First-principles data

Compound, System, Method, Remark, "Change in ionisation energy from the bare film (from the bulk band edge, mean of both faces) [eV]"
freestanding (100)-oriented antipolar Pbca ZrO2 thin film with a thickness of 6 cation layers, "indexed with a = 10.1 Å, b = 5.3 Å, c = 5.1 Å, coverage of 2 HCl per 27 Å² on each surface", r²SCAN+rVV10, not checked against measurements; the bare film is only metastable; sensitive to the arrangement of H, 1.09